Simulation summary

| Crystal | Case | Functional | Calculated band gap at Γ for a periodic sheet of 68 atoms [eV] |
|---|---|---|---|
| isolated NH3 molecule on a freestanding monolayer of hexagonal BN with a four-atom nanopore (one nitrogen atom and its three neighbors missing) whose 6 rim atoms are replaced by oxygen | at the transition state for permeation | HSE06-D3(BJ) on r2SCAN+rVV10 geometries | 4.21 |